According to DFT (r2SCAN), BaUSi2O8 (Cmcm) has an electron density of states mass of 26 m_e, an effective density of conduction states at 300 K of 3.3e+21 per cm³, a distance to the next conduction band of 0.00 eV, a hole mass of 7.6 m_e, a hole density of states mass of 10 m_e and an effective density of valence states at 300 K of 8.4e+20 per cm³.
According to r2SCAN+rVV10, K2Tl2HgBr6 (C2/m) has an electron density of states mass of 3.6 m_e, an effective density of conduction states at 300 K of 1.7e+20 per cm³, a distance to the next conduction band of 1.53 eV, a hole mass of 1.3 m_e, a hole density of states mass of 3.2 m_e and an effective density of valence states at 300 K of 1.4e+20 per cm³.
According to r2SCAN+U, ZnCoAs2O7 (P21/c) has an electron density of states mass of 0.36 m_e, an effective density of conduction states at 300 K of 5.5e+18 per cm³, a distance to the next conduction band of its spin of 1.05 eV, a hole mass of 16 m_e, a hole density of states mass of 14 m_e and an effective density of valence states at 300 K of 1.2e+21 per cm³.
According to r2SCAN+U+rVV10, CsTiSnCl6 (C2) has an electron density of states mass of 7.7 m_e, an effective density of conduction states at 300 K of 5.4e+20 per cm³, a distance to the next conduction band of its spin of 0.04 eV, a distance to the conduction bottom of the other spin of 0.65 eV, a hole mass of 9.9 m_e and a hole density of states mass of 5.7 m_e.
At the r2SCAN+rVV10 level, C24H36N2O6S2 (P-1) shows an electron density of states mass of 12 m_e, an effective density of conduction states at 300 K of 1e+21 per cm³, a distance to the next conduction band of 1.14 eV, a hole mass of 17 m_e, a hole density of states mass of 9.5 m_e and an effective density of valence states at 300 K of 7.3e+20 per cm³.
According to r2SCAN+rVV10, C8H8Cl2O6 (P21/c) has an electron density of states mass of 5.4 m_e, an effective density of conduction states at 300 K of 3.2e+20 per cm³, a distance to the next conduction band of 0.13 eV, a hole mass of 5.0 m_e, a hole density of states mass of 4.8 m_e and an effective density of valence states at 300 K of 2.6e+20 per cm³.
At the DFT (r2SCAN) level, K2HgSnO4 (C2) shows an electron density of states mass of 0.51 m_e, an effective density of conduction states at 300 K of 9e+18 per cm³, a distance to the next conduction band of 3.37 eV, a hole mass of 2.7 m_e, a hole density of states mass of 4.1 m_e and an effective density of valence states at 300 K of 2.1e+20 per cm³.
At the r2SCAN+rVV10 level, C12H8Cl2FeO4S8 (P-1) shows an electron density of states mass of 3.6 m_e, an effective density of conduction states at 300 K of 1.7e+20 per cm³, a distance to the next conduction band of its spin of 0.01 eV, a hole mass of 0.76 m_e, a hole density of states mass of 1.2 m_e and an effective density of valence states at 300 K of 3.4e+19 per cm³.
According to DFT (r2SCAN), CsSr2BiO5 (Immm) has an electron density of states mass of 0.62 m_e, an effective density of conduction states at 300 K of 1.2e+19 per cm³, a distance to the next conduction band of 3.50 eV, a hole mass of 3.9 m_e, a hole density of states mass of 6.9 m_e and an effective density of valence states at 300 K of 4.5e+20 per cm³.
At the DFT (r2SCAN) level, Na2Y2SnS6 (C2/m) shows an electron density of states mass of 1.7 m_e, an effective density of conduction states at 300 K of 5.5e+19 per cm³, a distance to the next conduction band of 1.64 eV, a hole mass of 1.5 m_e, a hole density of states mass of 2.9 m_e and an effective density of valence states at 300 K of 1.2e+20 per cm³.
At the r2SCAN+rVV10 level, Na2Sn3Cl8 (C2/m) shows an electron density of states mass of 0.77 m_e, an effective density of conduction states at 300 K of 1.7e+19 per cm³, a distance to the next conduction band of 0.43 eV, a hole mass of 4.0 m_e, a hole density of states mass of 6.7 m_e and an effective density of valence states at 300 K of 4.3e+20 per cm³.
According to r2SCAN+rVV10, LiBa4Pa3S12 (Im-3m) has an electron density of states mass of 16 m_e, an effective density of conduction states at 300 K of 1.5e+21 per cm³, a distance to the next conduction band of 0.00 eV, a hole mass of 0.85 m_e, a hole density of states mass of 2.8 m_e and an effective density of valence states at 300 K of 1.1e+20 per cm³.
According to DFT (r2SCAN), Li2AgPtF8 (Cmmm) has an electron density of states mass of 16 m_e, an effective density of conduction states at 300 K of 1.5e+21 per cm³, a distance to the next conduction band of its spin of 1.46 eV, a hole mass of 5.0 m_e, a hole density of states mass of 14 m_e and an effective density of valence states at 300 K of 1.3e+21 per cm³.
At the DFT (r2SCAN) level, LiGd(CN2)2 (P21/m) shows an electron density of states mass of 18 m_e, an effective density of conduction states at 300 K of 1.9e+21 per cm³, a distance to the next conduction band of its spin of 0.00 eV, a hole mass of 1.2 m_e, a hole density of states mass of 1.3 m_e and an effective density of valence states at 300 K of 3.6e+19 per cm³.
At the r2SCAN+rVV10 level, Sr3Al2P4 (Pnnm) shows an electron density of states mass of 0.62 m_e, an effective density of conduction states at 300 K of 1.2e+19 per cm³, a distance to the next conduction band of 0.08 eV, a hole mass of 0.58 m_e, a hole density of states mass of 1.6 m_e and an effective density of valence states at 300 K of 4.9e+19 per cm³.
At the r2SCAN+rVV10 level, Ca3GeBr2 (Immm) shows an electron density of states mass of 0.45 m_e, an effective density of conduction states at 300 K of 7.5e+18 per cm³, a distance to the next conduction band of 0.72 eV, a hole mass of 0.44 m_e, a hole density of states mass of 0.75 m_e and an effective density of valence states at 300 K of 1.6e+19 per cm³.
According to r2SCAN+rVV10, K2TeBr6 (P4/mnc) has an electron density of states mass of 1.6 m_e, an effective density of conduction states at 300 K of 5.3e+19 per cm³, a distance to the next conduction band of 0.00 eV, a hole mass of 1.9 m_e, a hole density of states mass of 6.1 m_e and an effective density of valence states at 300 K of 3.8e+20 per cm³.
According to DFT (r2SCAN), LaCu3Se3 (R-3) has an electron density of states mass of 2.1 m_e, an effective density of conduction states at 300 K of 7.6e+19 per cm³, a distance to the next conduction band of 0.21 eV, a hole mass of 0.70 m_e, a hole density of states mass of 1.3 m_e and an effective density of valence states at 300 K of 3.8e+19 per cm³.
According to r2SCAN+rVV10, Tl3TeF (Pm-3m) has an electron density of states mass of 0.28 m_e, an effective density of conduction states at 300 K of 3.7e+18 per cm³, a distance to the next conduction band of 1.92 eV, a hole mass of 0.30 m_e, a hole density of states mass of 0.62 m_e and an effective density of valence states at 300 K of 1.2e+19 per cm³.
At the DFT (r2SCAN) level, ordered Ba0.5Sr0.5SO3 (C2/c) shows an electron density of states mass of 3.8 m_e, an effective density of conduction states at 300 K of 1.8e+20 per cm³, a distance to the next conduction band of 0.06 eV, a hole mass of 3.3 m_e, a hole density of states mass of 5.7 m_e and an effective density of valence states at 300 K of 3.4e+20 per cm³.
According to r2SCAN+rVV10, Cs2RbInBi2 (Ibam) has an electron density of states mass of 0.12 m_e, an effective density of conduction states at 300 K of 1.1e+18 per cm³, a distance to the next conduction band of 0.71 eV, a hole mass of 1.2 m_e, a hole density of states mass of 1.8 m_e and an effective density of valence states at 300 K of 6.2e+19 per cm³.
According to r2SCAN+rVV10, K2TaBr2Cl4 (C2/m) has an electron density of states mass of 3.1 m_e, an effective density of conduction states at 300 K of 1.4e+20 per cm³, a distance to the next conduction band of its spin of 0.03 eV, a hole mass of 5.3 m_e, a hole density of states mass of 4.4 m_e and an effective density of valence states at 300 K of 2.3e+20 per cm³.
At the DFT (r2SCAN) level, Er3SiO4(SeO3)2F (Pnna) shows an electron density of states mass of 8.5 m_e, an effective density of conduction states at 300 K of 6.3e+20 per cm³, a distance to the next conduction band of 0.00 eV, a hole mass of 6.1 m_e, a hole density of states mass of 6.6 m_e and an effective density of valence states at 300 K of 4.3e+20 per cm³.
At the r2SCAN+rVV10 level, LiTl3O2 (C2/m) shows an electron density of states mass of 1.1 m_e, an effective density of conduction states at 300 K of 2.8e+19 per cm³, a distance to the next conduction band of 0.76 eV, a hole mass of 1.3 m_e, a hole density of states mass of 2.4 m_e and an effective density of valence states at 300 K of 9.4e+19 per cm³.